Y3Mn3S8 (R-3m), Ni substituting for Mn (4-fold site), 1 in 6
functional: GGA-PBEsol
remark: not the ground state
length of lattice vector a: 7.558 Å
c-axis length: 18.14 Å
mean distance between the dopant and its 4 nearest neighbours: 2.290 Å
relative change in volume per atom: -2.588 %

Ge<sub>2</sub>Bi<sub>2</sub>STe<sub>4</sub> (R3m, #160), neutral Bi antisite on the Ge site (next to 3 S), pure-element reservoirs, 36-atom supercell
functional: HSE06 hybrid DFT
remark: doubtful: it includes the strain energy of another functional's geometry
defect formation energy: -0.08 eV

Mo₂TiWS₈ (No. 44), neutral sulfur-on-molybdenum antisite defect, 24-atom supercell
functional: r2SCAN meta-GGA
electronic density of states near the Fermi level (within about 0.4 eV): 0.366 states/eV per atom

SrRuFeO<sub>6</sub>(11-20) slab (P312, #149), 5.0 Å thick film
functional: r2SCAN meta-GGA
VBM depth below vacuum: 5.99 eV

Ta<sub>3</sub>Mo<sub>5</sub> (I4/mmm, #139)
functional: HSE06 hybrid DFT
remark: doubtful: it includes the strain energy of another functional's geometry
formation energy per atom: -0.18 eV per atom

La<sub>3</sub>Ni<sub>2</sub>Ge<sub>2</sub> (Immm, #71)
functional: GGA-PBEsol
atomic volume: 22.8 Å^3/atom

LaPt2SnP (P4/nmm), (110) surface, 4.5 Å film
functional: HSE06 hybrid DFT
work function Φ: 4.06 eV

LaNiGe (P63/mmc), (11-20) surface, 6.2 Å film
functional: HISS
remark: doubtful: it includes the strain energy of another functional's geometry
surface energy per unit area: 1.37 J/m2